Calculated properties

[HISS] H_i near Al2O3/As-terminated GaAs(001), 2.4 Å into the GaAs from interface 2, the lower As-terminated (001) face of GaAs against Al2O3, bonded to 1 As at charge +1, bonded to 1 Ga at charge -1 (remark: one site in one model; a metastable level in HSE06; its depth differs with its charge; the same calculation in HSE06 missed its lab check): E_t − E_v (0/-1), GaAs = 0.15 eV
[TASK] As-vacancy defect near the interface between HfO2 and GaAs(110), IF 1, upper (110) GaAs face against HfO2, depth 5.0 Å in GaAs, NN: 4 Ga (remark: one site in one model; one charge is only metastable; the same calculation in HSE06 missed its lab check): E_t − E_v (+3/+2), GaAs = -0.12 eV, E_t − E_v (+3/+1), GaAs = -0.33 eV, E_t − E_v (+2/+1), GaAs = -0.54 eV